1. bare monoclinic HfO2(-111), Cl atom (in Cl3Ti; bonded to Ti, and to Hf of the surface) of the adsorbed product of the step TiCl3* → TiCl2* + Cl* (earlier: TiCl4 dissociates at its bond to Cl), coverage 0.76 per nm²: HSE06 ΔSCF on r2SCAN+rVV10 geometries (remark: its lab check passed, but had no case like this; the product may have lower forms) BE(Cl 2p3/2) relative to E_vac of the surface prior to adsorption (single-line experimental calibration) 204.66 eV
2. amorphous SiO₂ surface carrying 4.1 × 10¹⁴ OH/cm², band of the rock of CH2 bonded to C and N (mixed with the rock of CH3 bonded to C; one mode per cell) at the reacting site after the step (O)2Hf(NEtMe)2* + H2O → (O)2Hf(NEtMe)(OH)* + HNEtMe (earlier: Hf(NEtMe)4 binds at O-H and loses NEtMe as HNEtMe, then the grafted group loses NEtMe as HNEtMe to another O-H), supercell cross-section 1.5 nm²: r2SCAN+rVV10 (remark: such values missed their lab check in r2SCAN+rVV10; one small patch, and a learned potential made the glass; the product may have lower forms) harmonic frequency ω 805 cm⁻¹, vibrational wavenumber in the harmonic approximation with hydrogen exchanged for deuterium 594 cm⁻¹
3. ZnO, silver-fluorine pair (AgZn–FO), charge state 0: r2SCAN (remark: such values missed their lab check) ΔE_B(O 1s) w.r.t. perfect bulk (initial-state approx., 1 atom, 4.1 Å from defect center) 0.14 eV
4. reconstructed amorphous Al₂O₃ with F, recoil ejection of Al from the surface, Al launched straight out along the surface normal, E_recoil = 20.64 eV, 3×Al-O + 1×Al-F bonds, 2.74 Å under the highest atom, A = 1.11 nm², T = 0 K, one run: r2SCAN molecular dynamics (remark: a learned potential made the glass) instantaneous restoring force experienced by Al at time 4.5 fs 4.21 eV/Å, instantaneous restoring force experienced by Al at time 9.26 fs 6.13 eV/Å, instantaneous restoring force experienced by Al at time 13.56 fs 6.27 eV/Å, instantaneous restoring force experienced by Al at time 19.34 fs 6.46 eV/Å, instantaneous restoring force experienced by Al at time 26.11 fs 3.43 eV/Å, instantaneous restoring force experienced by Al at time 32.48 fs 2.11 eV/Å
5. amorphous In-Ga-Zn oxide (In:Ga:Zn = 3:1:1), O atom (bonded to 2 In and 1 Ga; 3.68 Å from the defect) at an O vacancy with one H 3.6 Å away (charge -1; as H on metal; the missing O was bonded to 3 In; the metals nearest to the vacant site are Ga at 1.7 Å, In at 1.7 Å, In at 2.3 Å, In at 3.1 Å and In at 3.1 Å): LAK on r2SCAN geometries (remark: such values missed their lab check; a learned potential made the glass; it may ionize in a larger cell; metals trap two of the electrons, and in HSE06 such forms are almost never as stable as charge +1) NQCC C_Q for ¹⁷O 4.57 MHz
6. rhombohedral YOF in R3̄m, #166, platinum interstitial defect (Ptᵢ): r2SCAN with HSE06 band edges (remark: a lower state may be missing) 0–0 transition energy for electron capture starting from charge state +2 3.40 eV, structural relaxation energy after a defect of charge +2 captures an electron 1.74 eV, full width at half maximum of the emission band at 300 K for electron capture at charge +2 0.84 eV
7. CoSi₂(111) (bare, Si-Co-Si termination), Cl atom (bonded to Si and Co of the surface) of reacted GaCl3 (split into Cl2Ga (on Co and Si) and Cl (on Co and Si)), areal coverage of 0.91 per square nanometer: r2SCAN ΔSCF on r2SCAN+rVV10 geometries (remark: its lab check passed, but had no case like this; other products may be lower) Cl 2p3/2 binding energy (referenced to the Fermi level, calibrated to one measured line) 198.78 eV
8. inward diffusion of Cl at the Mo/Si-terminated tetragonal MoSi₂(110) surface, Cl at 1.9 atoms/nm², initial state the most stable surface site, final state the most stable site 2.15–4.3 Å beneath the surface: rev-vdW-DF2 + harmonic transition-state theory (remark: not checked against measurements; a lower route may have been missed; the saddle leads to a state with a displaced host atom) log₁₀ k (T = 200 °C, k in s⁻¹) -89.4, log₁₀ k (T = 300 °C, k in s⁻¹) -71.8, log₁₀ k (T = 400 °C, k in s⁻¹) -59.5
9. diamond cubic Si in Fd-3m, Au on Si's site next to Sn on Si's site, in its lowest form at each charge: DD-r2SCAN (remark: the spin is unsure) (+1/0) CTL above the VBM 0.31 eV, pressure derivative of the (+1/0) level position above the valence-band maximum 1 meV/GPa, ∂(E_CBM − ε(+1/0))/∂P -18 meV/GPa
10. surface reaction TiF₄* + SiI₃* → TiF₃* + SiFI₃* on the Si-terminated C49-TiSi₂(021) surface (axes a < c < b): RPBE//rev-vdW-DF2 (remark: this method puts whole depositions too far uphill; the surface itself rearranges; an adsorbate has partly split) surface reaction energy ΔE, each adsorbate in its own cell 0.15 eV
11. single H substituting for one O in amorphous In–W oxide of composition In:W = 5:1, site-averaged value: HISS (remark: a learned potential made the glass; not checked against measurements; leaves out levels buried in the valence band, so may be too shallow; some of its traps are shallow in r2SCAN, and may ionise in a larger cell) filled KS defect level referenced to the conduction-band minimum, charge -1 -1.65 eV
12. a parallel bilayer of H-WTe2 on GaS in AbbA BcB stacking, sites lettered from the bottom, anions in capitals, strained to a common lattice: HSE06-D3(BJ) on r2SCAN+rVV10 geometries (remark: not checked against measurements) out-of-plane potential difference (top minus bottom, in vacuum) -42.3 mV